Computed values

Calculations on the Si–C complex (Si_{B}–C_{B}) in cubic BN [F-43m, No. 216] (charge +1, spin 1/2, about Cs symmetry, nucleus: B with 4 N at 1.55 to 1.61 Å, 2.58 Å from the atom with the most spin, mean of 2 alike) with DD-PBE0 on HSE06 geometries (remark: this charge is never the stable one) yield an isotropic ¹¹B hyperfine coupling a of 4.26 MHz, an axial ¹¹B hyperfine coupling b (A∥ = a + 2b) of 1.22 MHz, a quadrupole coupling eQVzz/h of ¹¹B of 0.54 MHz and a net spin on the atom (in its Voronoi cell) of 0.009 electrons. With DFT-HSE06, we obtain for B on Si's site next to Ga on Si's site in 4H-SiC [P63mc] (4H polytype, charge -1, spin 1/2, on the hexagonal site of Si and the hexagonal site of Si, about C1 symmetry, nucleus: B with 4 C at 1.67 to 1.82 Å, part of the defect, 1.67 Å from the atom with the most spin) (remark: in a test radical the isotropic part was over 25% off the all-electron value) an isotropic ¹¹B hyperfine coupling a of -19.3 MHz and an axial ¹¹B hyperfine coupling b (A∥ = a + 2b) of 1.57 MHz. With r²SCAN on HSE06 geometries, we obtain for B on Ga's site next to interstitial F in wurtzite GaN [P63mc] (charge 0, spin 1/2, about Cs symmetry, nucleus: B with 1 F at 1.38 Å and 3 N at 1.62 to 1.63 Å, part of the defect, 3.38 Å from the atom with the most spin) (remark: in a test radical the isotropic part was over 25% off the all-electron value) an isotropic ¹¹B hyperfine coupling a of 10.1 MHz and an axial ¹¹B hyperfine coupling b (A∥ = a + 2b) of 2.74 MHz. Calculations on the O–B complex (O_{N}–B_{Si}) in sinoite (Si2N2O) (charge -1, spin 1/2, about C1 symmetry, nucleus: B with 1 O at 1.44 Å, 2 N at 1.54 Å and 1 Si at 2.27 Å, part of the defect and with the most spin) with PBEsol on HSE06 geometries (remark: this charge is never the stable one) yield an isotropic ¹¹B hyperfine coupling a of 108 MHz, an axial ¹¹B hyperfine coupling b (A∥ = a + 2b) of 30.7 MHz, a quadrupole coupling eQVzz/h of ¹¹B of -0.30 MHz and a net spin on the atom (in its Voronoi cell) of 0.457 electrons. With r²SCAN on HSE06 geometries, we obtain for the B–Al complex (B_{Mg}–Al_{Mg}) in MgO (charge +1, spin 1/2, about Cs symmetry, nucleus: B with 3 O at 1.53 Å and 3 Mg at 2.53 Å, part of the defect and with the most spin) (remark: in a test radical the isotropic part was over 25% off the all-electron value) an isotropic ¹¹B hyperfine coupling a of 695 MHz and an axial ¹¹B hyperfine coupling b (A∥ = a + 2b) of 38.3 MHz. Calculations on the Ga–B complex (Ga_{Al}–B_{Al}) in AlN (charge +1, spin 1/2, about C1 symmetry, nucleus: B with 3 N at 1.52 to 1.53 Å, part of the defect, 2.7 Å from the atom with the most spin) with PBEsol on HSE06 geometries yield an isotropic ¹¹B hyperfine coupling a of 1.12 MHz, an axial ¹¹B hyperfine coupling b (A∥ = a + 2b) of 0.66 MHz, a quadrupole coupling eQVzz/h of ¹¹B of 3.43 MHz and a net spin on the atom (in its Voronoi cell) of 0.003 electrons.